Task: estimate the r2SCAN + spin-orbit coupling result for K4AuHCl2 [P2/m, No. 10].
Answer: SOC-induced valence-band spin splitting 0.00 meV, linear spin-splitting coefficient for holes 0.00 eV Å, spin-splitting energy ΔE (CB) 0.00 meV and spin-splitting coefficient α for conduction electrons 0.00 eV Å

Q: What does r2SCAN + spin-orbit coupling give for Ca2PbMgTe4 [P2/m, No. 10]?
A: The SOC-induced valence-band spin splitting is 0.00 meV, the linear spin-splitting coefficient for holes is 0.00 eV Å, the spin-splitting energy ΔE (CB) is 0.00 meV and the spin-splitting coefficient α for conduction electrons is 0.00 eV Å.

Task: estimate the r2SCAN + spin-orbit coupling result for NaLiBeF4 [Pnma, No. 62].
Answer: SOC-induced valence-band spin splitting 0.00 meV, linear spin-splitting coefficient for holes 0.00 eV Å, spin-splitting energy ΔE (CB) 0.00 meV and spin-splitting coefficient α for conduction electrons 0.00 eV Å

Task: estimate the r2SCAN + spin-orbit coupling result for NaGaH3 [P21/c].
Answer: SOC-induced valence-band spin splitting 0.00 meV, linear spin-splitting coefficient for holes 0.00 eV Å, spin-splitting energy ΔE (CB) 0.00 meV and spin-splitting coefficient α for conduction electrons 0.00 eV Å

Q: What does r2SCAN + spin-orbit coupling give for KZn(HSO4)(SO4)·2H2O [P1]?
A: The SOC-induced valence-band spin splitting is 0.00 meV and the spin-splitting energy ΔE (CB) is 0.00 meV.

Task: estimate the r2SCAN + spin-orbit coupling result for Ta2Ir2InSb [I-42d, No. 122].
Answer: SOC-induced valence-band spin splitting 0.00 meV, linear spin-splitting coefficient for holes 0.06 eV Å and spin-splitting energy ΔE (CB) 0.00 meV

Q: What does r2SCAN + spin-orbit coupling give for ZnInRhO4 [Imma, No. 74]?
A: The SOC-induced valence-band spin splitting is 0.00 meV, the linear spin-splitting coefficient for holes is 0.00 eV Å, the spin-splitting energy ΔE (CB) is 0.00 meV and the spin-splitting coefficient α for conduction electrons is 0.00 eV Å.

Task: estimate the r2SCAN + spin-orbit coupling result for PbPtH2F8 [C2/m, No. 12].
Answer: SOC-induced valence-band spin splitting 0.00 meV, linear spin-splitting coefficient for holes 0.00 eV Å, spin-splitting energy ΔE (CB) 0.00 meV and spin-splitting coefficient α for conduction electrons 0.00 eV Å

Q: What does r2SCAN + spin-orbit coupling give for K5(AsO4)F2 [Amm2]?
A: The SOC-induced valence-band spin splitting is 0.00 meV and the spin-splitting energy ΔE (CB) is 0.00 meV.

Task: estimate the r2SCAN + spin-orbit coupling result for CdSeO3 [P21/c, No. 14].
Answer: SOC-induced valence-band spin splitting 0.00 meV, linear spin-splitting coefficient for holes 0.00 eV Å, spin-splitting energy ΔE (CB) 0.00 meV and spin-splitting coefficient α for conduction electrons 0.00 eV Å

Q: What does r2SCAN + spin-orbit coupling give for Fr2RbScI6 [Fm-3m, No. 225]?
A: The SOC-induced valence-band spin splitting is 0.00 meV, the linear spin-splitting coefficient for holes is 0.00 eV Å, the spin-splitting energy ΔE (CB) is 0.00 meV and the spin-splitting coefficient α for conduction electrons is 0.00 eV Å.

Task: estimate the r2SCAN + spin-orbit coupling result for Pa(SO4)2I [P-3m1, No. 164].
Answer: SOC-induced valence-band spin splitting 0.00 meV, linear spin-splitting coefficient for holes 0.00 eV Å, spin-splitting energy ΔE (CB) 0.00 meV and spin-splitting coefficient α for conduction electrons 0.00 eV Å